Q: What does rev-vdW-DF2//r²SCAN+rVV10 give for the etch step (*O)3Si(OH) + HF(g) → (*O)3SiF + H2O(g) (HF replacing OH) on amorphous SiO2 surface with 1.4 free OH/nm² (Si site with initial Si-O bond lengths of 1.62, 1.64, 1.64 and 1.66 Å, cleavage of the 1.62 Å bond, 1.45 nm² surface cell) (remark: not checked against measurements; one patch of a glass that a learned potential made; one site of one small amorphous model; the surface is metastable, as it has a lower form)?
A: The binding energy of the reactant to the surface (negative if bound) is -0.38 eV.

Task: estimate the RPBE//r²SCAN+rVV10 result for the reaction Si-H* + SiMe3(NC4H8) → Si-SiMe3* + pyrrolidine (ligand exchange on a hydrogen-ended surface) on Si(100) (2×1) surface with two H per dimer, one on each dimer atom (slab model with a 1.18 nm² lateral cell) (remark: not checked against measurements).
Answer: binding energy before reaction (negative if bound) 0.37 eV, reaction energy from separated reactants to separated products 0.44 eV, energy change from separated reactants to products still adsorbed on the surface 0.68 eV and E_des of the gaseous product -0.24 eV